First-principles data

Calculations on the gas-phase dissociative ionization e⁻ + Ru(O)H2 → RuH2⁺ (rearranged) + O + 2 e⁻ with ωB97M-V//ωB97X-D3(BJ) (remark: not checked against measurements; unsure, as CCSD(T) disagrees) yield a thermochemical threshold at 0 K of 12.15 eV.
Calculations on the removal of one surface atom as CF2(g) on diamond (100) surface, initially bare with (2×1) symmetric dimers, with 19.8 × 10¹⁴ F atoms/cm² adsorbed (cell area 1.01 nm²) with r2SCAN+rVV10 (remark: not checked against measurements; a rebuilt layer, which a real surface needn't reach; an upper bound; r2SCAN+rVV10's magnetism here may be an artefact; this coverage is unstable against its neighbours, or a lower structure was missed) yield a removal energy at the easiest site found, with any ligands taken from the surface of 1.36 eV.
Calculations on the formation of the neutral complex [Cd(SO4)(H2O)5] from [Cd(H2O)7]²⁺ and SO4²⁻ with release of 2 H2O in aqueous solution (ligand, in any protonation state: sulfate) with ωB97M-V/SMD//B3LYP-D4 with 12 explicit outer waters plus a DLPNO-CCSD(T) correction found without them (remark: the same calculation in ωB97M-V/SMD missed its lab check; the method's mean absolute error on like measurements is 2.3 log units) yield a log10 of the association constant at 25 °C of 5.6.
With HSE06-D3(BJ)//r2SCAN+rVV10, we obtain for the reaction Hf* + 4 F* + 2 SiI4(g) → Hf vacancy + HfF2I2(g) + 2 SiFI3(g) at a top Hf atom (originally bonded to 6 F) on HfF4 in amorphous form (cell area 1.39 nm²) (remark: r2SCAN+rVV10 missed its lab check on which materials etch; one site of one small amorphous model) a net reaction energy per atom removed of 2.42 eV.